First-principles data

compound & method & shear modulus (Hill average) [GPa] & Young's modulus (Hill average) [GPa] & Poisson's ratio (Hill average) \\
\hline
In$_2$Te$_5$(I) & rVV10 & 9.28 & 24.24 & 0.307 \\